DFT results

In the lab, WC (P-6m2) shows a density of 15.8 g/cm³ (297 K, approximate). With DFT-PBE, we obtain for WC (tungsten carbide) (P6₃/mmc) a lattice constant a of 2.920 Å, a lattice constant c of 5.759 Å, a density of 15.30 g/cm³, a mean distance to the nearest neighbour of 2.217 Å and a shortest distance between two atoms of 2.217 Å.
Calculations on HfZrO4 (Pc) with DFT-PBEsol yield a lattice constant a of 5.035 Å, a lattice constant b of 5.239 Å, a lattice constant c of 5.056 Å, a density of 8.311 g/cm³, a mean distance to the nearest neighbour of 2.064 Å and a β of the conventional cell of 90.27 °.
With DFT-PBEsol, we obtain for Sn substituting for Al in ScAlIn2O6 (R3) (1 in 4) a lattice constant a of 5.350 Å, a lattice constant c of 14.14 Å, a mean distance from the doped site to its 6 nearest neighbours of 2.096 Å and a change in volume per atom of 3.397 %.
Calculations on Ti-site Zr in antiferrodistortive strontium titanate (1 in 8) with DFT-PBEsol yield a lattice constant a of 5.545 Å, a lattice constant c of 7.877 Å, a mean distance from the doped site to its 6 nearest neighbours of 2.056 Å and a change in volume per atom of 2.578 %.